First-principles data

* In2AlPSb2 (I-4m2), (100) surface, 6.6 Å film: r2SCAN+D4 surface energy 0.69 J/m²